Simulation summary

(11-20)-oriented hexagonal hafnium molybdenum nitride HfMoN2 surface (space group No. 187), t_film = 5.5 Å by GGA-PBEsol (remark: doubtful: it includes the strain energy of another functional's geometry) → surface energy 1.27 J/m2
(11-20)-oriented hexagonal La-Y compound LaY surface (space group No. 187), t_film = 5.3 Å by DFT-LDA → surface energy 1.06 J/m2
(010)-oriented orthorhombic Ta-W-Mo compound TaWMo2 surface (space group No. 35), t_film = 6.8 Å by MACE-MPA-0 (machine-learned potential) → surface energy 2.90 J/m2
(100)-oriented tetragonal ordered MgSn0.5Si0.5N2 surface (space group No. 82), t_film = 9.4 Å by GGA-PBEsol → surface energy 2.90 J/m2
(010)-oriented monoclinic Co-Ag-Al compound Co2Ag2Al3 surface (space group No. 8), t_film = 4.3 Å by GGA-PBE → surface energy 1.60 J/m2
(001)-oriented fcc In surface, t_film = 12.0 Å by PW91 (remark: doubtful: it includes the strain energy of another functional's geometry) → surface energy 0.28 J/m2; vs expt.: In (I4/mmm): mean surface energy 0.63 J/m² (generally measured just below the melting point)
(100)-oriented tetragonal Co-Ni-Al compound Co2NiAl surface (space group No. 139), t_film = 7.1 Å by MEAM (force field) → surface energy 2.18 J/m2
Si2CGe (space group Pmn21), (100) surface, 4.9 Å film by PET-MAD-S 1.6 (machine-learned potential) → surface energy 1.01 J/m2
tetrataenite (NiFe), (110) surface plane, t_film = 5.3 Å by EAM (force field) → surface energy 1.90 J/m2
VO2(R), (100) surface plane, t_film = 9.2 Å by GGA-PBE → surface energy 0.46 J/m2
Pt2Si (space group I4/mmm), (100) surface, 9.8 Å film by GGA-PBE (remark: doubtful: it includes the strain energy of another functional's geometry) → surface energy 1.58 J/m2
(001)-oriented B1 LiCl surface, t_film = 5.1 Å by PET-MAD-S 1.6 (machine-learned potential) → surface energy 0.17 J/m2
(11-20)-oriented trigonal ZnSiN2 surface (space group No. 156), t_film = 4.6 Å by PBEsol+U (remark: doubtful: it includes the strain energy of another functional's geometry) → surface energy 1.63 J/m2
PtCuAl4 (space group P4/mmm), (101) surface, 10.1 Å film by DFT-LDA (remark: doubtful: it includes the strain energy of another functional's geometry) → surface energy 1.38 J/m2
Cd2Zn3S5 (space group R3m), (11-20) surface, 5.9 Å film by GGA-PBEsol → surface energy 0.45 J/m2
(10-10)-oriented hexagonal GaN surface, t_film = 11.0 Å by DFT-LDA (remark: doubtful: it includes the strain energy of another functional's geometry) → surface energy 1.92 J/m2